{"formula": "titanium disilicide (TiSi2)", "sg": "Fddd, No. 70", "case": "free-standing (001) nanofilm (thickness 1.07 nm), lattice parameters ordered a < b < c, thickness 5 atomic layers, top face covered with an ordered layer of adsorbed oxygen at 5.1 atoms/nm², [1-10] transport at 300 K", "xc": "RPBE on rescaled r²SCAN geometries", "remark": "not checked against measurements; for the clean film: functionals differ widely on its moments", "ballistic conductance relative to the clean film along the same crystal direction": 1.13}
{"formula": "elementary step SiHOCH3* + * → SiOCH3* + H* on NbSi2(10-12) with Si termination", "xc": "RPBE//rev-vdW-DF2", "remark": "the surface itself rearranges", "reaction barrier measured from the adsorbed reactant [eV]": 0.01}
{"formula": "H2S adsorbed on the clean Co(0001) surface", "case": "coverage 1.19 per nm², reacted: split into S (on Co) and 2 × H (on Co), 2 S-H bonds opened", "xc": "rev-vdW-DF2", "remark": "the same calculation in r2SCAN+rVV10 missed its lab check; other products may be lower", "reaction energy for chemisorption from the gas, with reaction at the surface (negative = exothermic) [eV]": -2.94}
{"formula": "gaseous GaClI", "case": "name: chloroiodogallium", "xc": "r²SCAN-D4//ωB97X-D3(BJ)", "remark": "not checked against measurements; probably a little low, as the bonds to iodine come out too short", "EA_vert [eV]": 2.32, "vertical detachment energy of the anion [eV]": 3.39}